| crystal | space group | theory | cell volume per atom [Å^3/atom] |
|---|---|---|---|
| Li2MnVF7 | Imma | PBE+U | 13.1 |